Calculated properties

Crystal & Symmetry & Theory & Result \\
\hline
GaMg$_{5}$Pt$_{6}$ & Immm, orthorhombic & r²SCAN & N(E$_{F}$) with SOC 0.20 per eV per atom \\
Sr2ZnSnN & P21/m & r2SCAN+rVV10 & N(E$_{F}$) 0.41 per eV per atom \\
AuRh$_{2}$Te$_{3}$Y$_{6}$ & C2/m, monoclinic & r2SCAN+rVV10 & formation energy from the elements -1.17 eV/atom \\
Ba6CuN2 & C2/m & r2SCAN+rVV10 & stiffness coefficient c$_{46}$ -1.9 GPa \\